Calculated properties

Task: estimate the PET-MAD-S 1.6 (machine-learned potential) result for MgTe3 (P-42_1m) (-2% (001) biaxial strain) (remark: without LO-TO splitting).
Answer: highest Γ-point phonon frequency 254 cm⁻¹

Q: What does SevenNet-0 (machine-learned potential) give for SnGe3Si2N8 (Pm) (remark: without LO-TO splitting)?
A: The highest Γ-point phonon frequency is 955 cm⁻¹.